optB86b-vdW on r2SCAN geometries predicts that magnesium interstitial migration in NbC (space group Fm3̄m, cubic) (remark: not checked against measurements) has an Em (3D) of 1.57 eV and a transition-state solution energy of Mg, highest saddle, vs. elemental bulk Mg of 10.06 eV.

BEEF-vdW on rev-vdW-DF2 geometries predicts that an ordered monolayer of the phosphonic acid C4H11O3P (R-PO(OH)2 → RPO3H* + H*, R = butyl, H* on a surface anion) on uncovered (110) surface of GeO₂ with the rutile structure (remark: this kind of calculation missed its lab check; sensitive to the slab's thickness; at one density or more, not every molecule is bonded to the surface; at one density or more, protons moved, so the layer isn't quite the equation's product; at one density or more, a proton has passed between the heads, so the equation gives their average form) has a surface coverage that minimizes the energy per molecule (out of 2.8, 3.74 and 4.2) of 2.80 molecules/nm².

DFT (PBEsol) predicts that the band of the torsion of OH bonded to Si (mixed with the C-C stretch of CH3 bonded to C; one mode per cell) at the reacting site after the step O-HfCl3* + tBuOH → O-HfCl2(OtBu)* + HCl (earlier: HfCl4 binds at O-H and loses Cl as HCl) on (101) surface of α-cristobalite SiO₂ with 4.9 Q³ silanols/nm² (A_cell = 1.6 nm²) (remark: not checked against measurements; the product may have lower forms) has an IIR per cell (E ⊥ surface) of 0.5 km/mol.

r2SCAN meta-GGA predicts that Cdᵢ in Ti₂AlC (space group P6₃/mmc, hexagonal) (remark: not checked against measurements; it pushes an atom of Al off its site) has a solution energy of Cd relative to bulk Cd of 1.55 eV.

DFT (PBEsol) predicts that In/Nb-substituted SrTiO₃ in the perovskite structure (1 Ti-site In and 1 Ti-site Nb per 8 f.u.) (lowest-energy configuration found, zero stress, space group P1, pseudocubic axes with a ≤ b ≤ c) (remark: not checked against measurements; the cell is polar, so this may be a frozen ferroelectric's response; omits the quantum motion that keeps real SrTiO3 non-polar; includes local shifts around the defects) has a point-charge polarization with formal ionic charges of 15.9 μC/cm².

r2SCAN meta-GGA gives a Ga atom (bonded to 4 O; 3.78 Å from the defect) at interstitial H (charge +1; as a hydroxyl; nearest metals Ga at 2.4 Å, Zn at 2.6 Å, Ga at 2.7 Å, Ga at 2.9 Å and Zn at 3.0 Å) in amorphous In-Ga-Zn oxide (In:Ga:Zn = 1:3:2) (remark: such values missed their lab check; a learned potential made the glass) a ⁷¹Ga NMR quadrupolar coupling parameter C_Q of 15.5 MHz and a ηQ of 0.63.

r2SCAN-D4//ωB97X-D3(BJ) predicts that the gas-phase dissociation CoCp(chd) → CoCp + chd (chd: 1,3-cyclohexadiene) (remark: not checked against measurements) has a dissociation energy at 0 K of 3.22 eV.

r2SCAN meta-GGA gives Pt migration by the interstitial mechanism in 3C-SiC (space group F-43m) (path: the lowest for long-range travel, charge +2) (remark: a rival form or path lies close; not checked against measurements) an activation volume for migration (positive when the barrier increases with pressure) of -4.4 Å^3, a biaxial strain sensitivity of the activation energy for migration, (001) plane, tension positive, signed minimum over orientations of -117 meV/%, a highest slope of migration energy vs. tensile biaxial strain in the (001) plane among hop orientations of 335 meV/%, a lowest (signed) strain coefficient of the migration energy among orientations, under uniaxial tension along [110] of -120 meV/% and a highest change in migration barrier per unit tensile strain over all orientations, uniaxial stress along [110] of 305 meV/%.

PBEsol ΔSCF on r2SCAN+rVV10 geometries gives an O atom (bonded to C, and to Al of the surface) of intact adsorbed hexafluoroacetylacetone (enol) on clean AlN(101̄0) surface (adsorbed at a surface density of 1.08 × 10¹⁴ per cm²) (remark: its lab check passed, but had no case like this; at best metastable, as a reacted form is lower) a BE(O 1s) relative to E_vac of the surface prior to adsorption (single-line experimental calibration) of 536.88 eV.

r2SCAN meta-GGA predicts that heavily doped AlP (F-43m) with 3.12% substitution of P by Te ([Te] = 7.6×10²⁰ cm⁻³) (periodically repeated neutral dopants, lattice constants fixed at the undoped r2SCAN values, no SOC) (remark: not checked against measurements) has an electron–dopant coupling strength (RMS matrix element × cell volume, Δk = 1.15 Å⁻¹, 0.00 eV from the CB edge) of 92 eV Å³.

HSE06 on r2SCAN+rVV10 geometries predicts that a bilayer of GaSe-type GaInS2 (S-Ga-In-S from the bottom) in AbbA BaaB stacking (stacking order: bottom → top, anions: uppercase) (remark: not checked against measurements) has a calculated band-gap energy of 2.33 eV.

HSE06 hybrid DFT predicts that the Sn_{Hf}–Nᵢ pair in m-HfO₂ (charge 0, spin 1/2, about C1 symmetry, nucleus: O with 4 Hf at 2.13 to 2.28 Å, 3.59 Å from the atom with the most spin) has a local p-channel spin population (PAW-sphere projection) of 0.006 electrons.

transition-state theory on r2SCAN+rVV10 predicts that the reaction N-GaCl2* + NH3 → N-GaCl(NH2)* + HCl (co-reactant's ligand exchange; following N-H* + GaCl3 → N-GaCl2* + HCl; the grafted Ga is bonded to one N and one NH2 of the surface) on GaN(101̄0) with every surface Ga capped by one NH₂ and every surface N by one H (lateral cell size 0.99 nm²) (remark: this method missed its lab check on barriers; a higher saddle may lie on the way; the products lie above the transition state) has a log10 of the first-order rate constant in s⁻¹ for barrier crossing from the adsorbed state at 300 °C of 4.8 and a log10 of the first-order rate constant in s⁻¹ for barrier crossing from the adsorbed state at 400 °C of 5.8.

HSE06 on r2SCAN geometries predicts that an O atom (bonded to 3 Ga; 2.43 Å from the defect) at interstitial H (charge -1; as H on metal; nearest metals Ga at 1.6 Å, Ga at 1.6 Å, Ga at 2.5 Å, Ga at 3.1 Å and Ga at 3.3 Å) in a-InGaZnO (In:Ga:Zn = 1:4:1) (remark: such values missed their lab check; a learned potential made the glass; usually not the lowest form at this charge; includes a lasting rearrangement of the glass) has a ¹⁷O C_Q of -2.94 MHz.

DFT (PBEsol) gives V randomly substituted for Al in NiAl (space group Pm3̄m, cubic) (defect concentration 24% on the Al sublattice, 11.8 per 100 sites overall, FM starting configuration) a minimum V–V nearest-neighbor distance of 2.38 angstrom, a closest V···Al contact of 2.77 angstrom, a closest V···Ni contact of 2.29 angstrom, a minimum Al–Al nearest-neighbor distance of 2.70 angstrom, a closest Al···Ni contact of 2.36 angstrom and a minimum Ni–Ni nearest-neighbor distance of 2.60 angstrom.

HSE06 on r2SCAN geometries gives an O atom (bonded to 4 Zn; 2.61 Å from the defect) at an O vacancy holding two H (charge 0; as two H on metals; the missing O was bonded to 4 Zn; nearest metals Zn at 1.8 Å, Zn at 2.1 Å, Zn at 2.4 Å, Zn at 2.8 Å and Ga at 3.4 Å) in amorphous In-Ga-Zn oxide (In:Ga:Zn = 1:3:6) (remark: such values missed their lab check; a learned potential made the glass) a ¹⁷O C_Q of 1.90 MHz.

r2SCAN+rVV10 gives CH₄ adsorbed on amorphous Si₃N₄ with 4.3 F and 4.3 NH per nm² (intact molecule, surface coverage 0.86 nm^-2) (remark: one small patch, and a learned potential made the glass; the surface is metastable, as it has a lower form) a net atoms-in-molecules (Bader) charge on the adsorbate of 0.01 e and an adsorption-induced vacuum level shift of -0.05 eV.

ωB97X-D3(BJ) predicts that TS(ReF₆ + Si₂Cl₆ → Re(SiCl₃)F₅ + SiCl₃F, gas-phase silylation) (on the S = 1/2 spin surface) has an absolute frequency of the imaginary mode of 310 1/cm, an additional inter-reactant Re–Cl bond distance of 2.58 angstrom, a Re-Cl MBO (additional reactant–reactant bond) of 0.53, a Hirshfeld charge of the first reactant fragment of -0.03 e and a sum of atomic spin populations over the first reactant of 0.73.

rev-vdW-DF2 on r2SCAN+rVV10 geometries predicts that the reaction Si-O + HCl → Si-Cl + H-O of one molecule with one Si-O bond in amorphous SiOₓ with x = 1.75 (modelled as Si40O70) (at one 1.62 Å bond picked as typical, with the attacked Si bonded to 3 O and 1 Si, and the leaving O to 2 Si at an angle of 156° to the bond) (remark: not checked against measurements; the glass is a bond-switching model) has an encounter complex energy relative to the infinitely separated molecule and glass of 1.03 eV.

r2SCAN meta-GGA predicts that an O atom (bonded to 2 In, 1 Ga and 1 Zn; 3.40 Å from the defect) at interstitial H (charge +1; as a hydroxyl; nearest metals Zn at 2.4 Å, In at 2.5 Å, Zn at 2.5 Å, In at 2.6 Å and Zn at 2.7 Å) in a-InGaZnO (In:Ga:Zn = 1:1:4) (remark: such values missed their lab check; a learned potential made the glass; includes a lasting rearrangement of the glass; the sign means little, as η is near 1) has a ¹⁷O C_Q of 1.41 MHz and a ηQ of 0.98.

rev-vdW-DF2 predicts that Al–N(CH₃)₂ bond scission in Al(N(CH₃)₂)2* giving Al(N(CH₃)₂)* + N(CH₃)₂* on Al-terminated Ni₂Al₃(101̄1) (remark: this method puts whole depositions too far uphill) has a ΔE of reaction with adsorbates at infinite separation of -0.12 eV.

rev-vdW-DF2//r2SCAN+rVV10 predicts that the ligand transfer O* + Hacac → O-H* + acac*, which hands acac to a top W atom (originally bonded to 5 O) on bare monoclinic WO3(001) (1.08 nm² cell) (remark: not checked against measurements; a higher saddle may lie on the way; a lower path may exist; its electronic state is in doubt; the saddle covers only part of the step; the saddle may be that of another motion) has an intrinsic activation energy (relative to the adsorbed reactant) of 3.64 eV, a transition-state energy relative to the separated reactants of 2.51 eV and a maximum energy climb along the reaction path, from any state to a later one of 3.64 eV.

RPBE on r2SCAN+rVV10 geometries gives a short-circuited CoAl(110)/wurtzite Ga₀.₆₇Sc₀.₃₃N(0001)/CoAl(110) capacitor (8-cation-plane alloy film, zigzag-chain minority-cation order, CsCl-type CoAl strained to match, abrupt contacts, single-domain state) (remark: the same calculation in r2SCAN+rVV10 missed its lab check; the electrode is strained by up to 6.6%; includes any change in the interface's bonding) an electron barrier with polarization pointing away from the electrode minus that with it pointing toward the electrode of -0.72 eV.

ωB97M-V//r2SCAN+rVV10 predicts that the reaction C2H5* + H* → C2H6(g) (recombinative desorption) at two bonded surface atoms (Ga-C2H5 and Sb-H) on otherwise bare GaSb(110) (lateral cell area of 1.58 nm²) (remark: r2SCAN+rVV10 missed its lab check on barriers) has a barrier height of 1.56 eV and an activation energy of the reverse reaction starting from the adsorbed products of 2.10 eV.

DD-PBE0 on HSE06 geometries gives the Mg_{Zr}–Ta_{Zr} pair in monoclinic ZrO₂ (space group P2₁/c, monoclinic) (charge -2, spin 1/2, about C1 symmetry, nucleus: O with 1 Zr at 1.98 Å, 1 Ta at 2.00 Å and 1 Mg at 2.16 Å, 2.0 Å from the atom with the most spin) a ¹⁷O Fermi contact term of 5.59 MHz, a uniaxial hyperfine constant b of the oxygen-17 nucleus (A∥ = a + 2b) of -2.33 MHz, a ¹⁷O NQCC of -1.60 MHz and an integrated spin magnetization in the atom's Voronoi volume of 0.033 electrons.

RPBE//rev-vdW-DF2 gives SiH4 adsorbed on Si-terminated CoSi2(111) precovered with 0.7 iPr-dad per nm² (1.49 nm² cell, iPr-dad: 1,4-diisopropyl-1,4-diazabutadiene) (remark: the same calculation in rev-vdW-DF2 missed its lab check on clean surfaces) an adsorption energy E_ads (negative = bound) of 0.10 eV.

r2SCAN meta-GGA predicts that an O atom (bonded to 1 Ga and 2 Zn; 3.65 Å from the defect) at interstitial H (charge +1; as a hydroxyl; nearest metals Zn at 2.3 Å, Ga at 2.6 Å, Ga at 2.6 Å, Zn at 2.6 Å and Zn at 2.7 Å) in amorphous Ga-Zn-O with Ga:Zn = 1:1 (remark: not checked against measurements; a learned potential made the glass; without the cell's charged background, about 0.2 eV higher per unit of positive charge; with the core hole its sign may differ) has an initial-state chemical shift of the O 1s binding energy from its mean in the defect-free film of -0.27 eV and a defect-induced initial-state shift in the O 1s binding energy of the same atom of 0.10 eV.

r2SCAN on HSE06 geometries gives the Y_{Al}–Zn_{Al} pair in corundum (Al₂O₃) (charge +2, spin 3/2, about C1 symmetry, nucleus: O with 3 Al at 1.91 to 2.13 Å, with the most spin) (remark: the ground state is unsure; in a test radical the isotropic part was over 25% off the all-electron value) a ¹⁷O Fermi contact term of -27.3 MHz and a uniaxial hyperfine constant b of the oxygen-17 nucleus (A∥ = a + 2b) of -32.5 MHz.

rev-vdW-DF2 gives the reaction Rh(acac)(CO)2* → Rh(acac)(CO)* + CO* on Rh(211) precovered with 5.6 CH3 per nm² (1.78 nm² cell, acac: acetylacetonate) a TS Rh···C distance (bond cleavage) of 2.49 angstrom, a modulus of the imaginary harmonic frequency of the transition structure on a rigid slab of 182 1/cm, a net charge on the adsorbate at the saddle point (Bader partitioning) of -0.73 e and a change in forward activation energy on including zero-point energy of -0.03 eV.

harmonic transition-state theory on RPBE//rev-vdW-DF2 gives the elementary step cyclo[CH(SiI₂)CHCHCHCH]* → cyclo[CH(SiI)CHCHCHCH]* + I* on Si-terminated HfSi (210), axes b < c < a a 200 °C forward rate constant, log10(k/s⁻¹) of 12.3, a 300 °C forward rate constant, log10(k/s⁻¹) of 12.4, a 400 °C forward rate constant, log10(k/s⁻¹) of 12.4 and a log₁₀(k_−1/s⁻¹), reverse step, per site with θ = 1 for each reacting adsorbate, T = 300 °C of 9.3.

r2SCAN meta-GGA gives vacancy-mediated lithium diffusion in Nb₂N (space group P3̄1m, trigonal) (occupying the Nb lattice site, associated with a missing Nb atom) a Bader charge on Li at the saddle point of 0.85 e, a local magnetic moment on Li in the transition state of 0 μ_B, a relaxation volume ΔV_rel at the transition state of -6.8 Å^3, a shortest Li-N interatomic distance at the saddle point of 2.04 angstrom and a shortest Li-Nb interatomic distance at the saddle point of 2.65 angstrom.

r2SCAN+rVV10 on rescaled r2SCAN geometries gives vacancy-trapped argon in Ir (space group Fm3̄m, cubic) (remark: not checked against measurements; the small cell strains the interstitial, raising its energy) a log10 of the vacancy concentration per host atom required to trap 50% of the Ar at 100 °C of -122.9, a log10 of the vacancy concentration per host atom required to trap 50% of the Ar at 400 °C of -68.4 and a log10 of the vacancy concentration per host atom required to trap 50% of the Ar at 800 °C of -43.2.